Simulation summary

At the r²SCAN level, RuGa₂ (space group No. 70) (under biaxial strain of +0.75% in the (001) plane) shows a longest distance from Ga to its first shell of neighbours of 2.804 Å and a strain normal to the (001) plane of -0.469 %.

At the r²SCAN level, ordered Ga₀.₂₅Al₀.₇₅N (space group No. 12) (under biaxial strain of -1.5% in the (001) plane) shows a longest distance from Ga to its first shell of neighbours of 2.090 Å and a strain normal to the (001) plane of 0.933 %.

According to r²SCAN, TiGaSi (space group Cmcm) (at 12 GPa) has a longest distance from Ga to its first shell of neighbours of 3.030 Å and a change in volume of -7.837 %.

At the HSE06 level, Ga₄AlAs₃N₂ (space group No. 5) (pressurized to 12 GPa) shows a longest distance from Ga to its first shell of neighbours of 1.956 Å and a change in volume of -8.810 %.

According to HSE06, Al2GaB2P5 (space group Cm) (+4.5% uniaxial strain along [010]) has a longest distance from Ga to its first shell of neighbours of 2.351 Å and a mean transverse strain of -0.744 %.

At the r²SCAN level, InGaPSb (space group No. 25) shows a longest distance from Ga to its first shell of neighbours of 2.626 Å.

At the HSE06 level, LiCuGa2Se2S2 (space group C2) (+1.2% biaxial strain in the (010) plane) shows a longest distance from Ga to its first shell of neighbours of 2.414 Å and a strain normal to the (010) plane of -1.378 %.

According to r²SCAN, ScIrGa₂ (space group No. 63) has a longest distance from Ga to its first shell of neighbours of 3.234 Å.

According to r²SCAN, Ga4Se3S5 (space group P1) (-1.2% biaxial strain in the (001) plane) has a longest distance from Ga to its first shell of neighbours of 2.466 Å and a strain normal to the (001) plane of 1.521 %.

According to r²SCAN, CsGaSe₂ (space group No. 15) (pressurized to 0.5 GPa) has a longest distance from Ga to its first shell of neighbours of 2.417 Å and a change in volume of -3.510 %.

According to r²SCAN, GaAl4N5 (space group Imm2) has a longest distance from Ga to its first shell of neighbours of 1.956 Å.

At the r2SCAN+D3(BJ) level, InGaSe₂Te (space group No. 8) (under biaxial strain of -1.5% in the (001) plane) shows a longest distance from Ga to its first shell of neighbours of 2.626 Å and a strain normal to the (001) plane of 0.903 %.